crystal & symmetry & case & functional & remark & result & experimental value \\
\hline
rhombohedral NaInSnP2 & R3m & - & HSE06 hybrid DFT & - & calculated minimum direct energy gap 0.96 eV & - \\
orthorhombic ordered KGa0.75Al0.25O2 & Pca21 & - & HSE06 hybrid DFT & - & calculated minimum direct energy gap 5.22 eV & - \\
rhombohedral ThTeS & R3m & - & HSE06+D3 & - & calculated minimum direct energy gap 2.56 eV; density 7.20 g/cc; energy relative to the most stable decomposition products 271 meV atom⁻¹ & - \\
tetragonal BeAl2S4 & I-4 & - & HSE06 hybrid DFT & - & calculated minimum direct energy gap 3.96 eV & - \\
rhombohedral LaY(BF4)6 & R-3 & - & HSE06 hybrid DFT & - & calculated minimum direct energy gap 9.42 eV; calculated E_g^SOC 9.38 eV & - \\
rhombohedral InS & R-3m & - & HSE06 hybrid DFT & - & calculated minimum direct energy gap 1.61 eV; calculated E_g^SOC 1.61 eV & InS (β, orthorhombic): smallest direct gap = 2.58 eV; InS (β, orthorhombic, Pnnm): band gap = 2.07 eV (indirect) \\
tetragonal CdGa2SiAs4 & I-42m & - & HSE06 hybrid DFT & - & calculated minimum direct energy gap 1.25 eV & - \\
orthorhombic Cu2SiSe2S & Cmc21 & - & HSE06 hybrid DFT & - & calculated minimum direct energy gap 2.10 eV & - \\
Tl2Pb2Te3 & R-3m & - & optB86b-vdW & - & calculated minimum direct energy gap 0.64 eV & - \\
monoclinic Na2ZnTiO4 & C2 & no spin & r2SCAN+U & - & calculated minimum direct energy gap 2.49 eV & - \\
rhombohedral Li4ZnP2 & R3m & - & r2SCAN+rVV10 & - & calculated minimum direct energy gap 1.68 eV & - \\
monoclinic KNaLaAg(BO3)2 & P21/c & - & HSE06 hybrid DFT & - & calculated minimum direct energy gap 4.45 eV; density 4.16 g/cc; energy relative to the most stable decomposition products 22 meV atom⁻¹ & - \\
rhombohedral PbSnTe2 & R-3m & - & r2SCAN+rVV10 & - & calculated minimum direct energy gap 0.52 eV & - \\
monoclinic Li3LuAt6 & C2/m & - & HSE06 hybrid DFT & - & calculated minimum direct energy gap 3.65 eV & - \\
monoclinic Al9Sb7Te3 & Cm & - & HSE06 hybrid DFT & - & calculated minimum direct energy gap 0.53 eV & - \\
tetragonal ZnGeN2 & P-4m2 & - & HSEsol & - & calculated minimum direct energy gap 2.62 eV; density 6.25 g/cc; energy relative to the most stable decomposition products 52 meV atom⁻¹ & ZnGeN2 (orthorhombic, Pna21): band gap = 3.3 eV \\
triclinic BaSr2Ge3O9 & P-1 & - & HSE06 hybrid DFT & - & calculated minimum direct energy gap 5.13 eV; density 4.78 g/cc; energy relative to the most stable decomposition products -5 meV atom⁻¹ & - \\
cubic AgIn5S8 & F-43m & - & HSE06 hybrid DFT & - & calculated minimum direct energy gap 1.01 eV & - \\
tetragonal Cs2ZnPb & P42/m & - & HSE06 hybrid DFT & - & calculated minimum direct energy gap 0.62 eV; calculated E_g^SOC 0.48 eV; density 4.68 g/cc; energy relative to the most stable decomposition products 36 meV atom⁻¹ & - \\
rhombohedral CaBi2Te4 & R-3m & - & r2SCANh & - & calculated minimum direct energy gap 1.65 eV; density 6.46 g/cc; energy relative to the most stable decomposition products 22 meV atom⁻¹ & - \\
monoclinic Ba2LuAlO5 & P21/m & - & HSE06 hybrid DFT & - & calculated minimum direct energy gap 4.88 eV & - \\
Ba2La2Nd2Mg3HfTa2O18 & P21/c & - & HSE06 hybrid DFT & 4f levels left out & calculated minimum direct energy gap 5.81 eV & - \\
orthorhombic Sr2Ti5O12 & Amm2 & - & HSE06 hybrid DFT & - & calculated minimum direct energy gap 3.76 eV; calculated E_g^SOC 3.25 eV & - \\
orthorhombic Ag2CuTaS4 & Pmn21 & - & HSE06 hybrid DFT & - & calculated minimum direct energy gap 2.36 eV & - \\